[optPBE-vdW] RhCo2 (space group P4/nmm): DOS near E_F (about ±0.2 eV) = 1.331 states/eV per atom, electron spin polarization in an energy window around E_F = -27.48 %, maximum site-projected spin moment = 1.629 Bohr magnetons